Calculated properties

- Si: silicon with 2 Si and 1 Sn added, structure 1603b8: PBEsol E_rel (start = 0) -1.48 eV
- HfO2: monoclinic HfO2 with 2 C and 1 N added, and 1 O removed, in charge state +1, structure 098eb8: r2SCAN E_rel (start = 0) -2.43 eV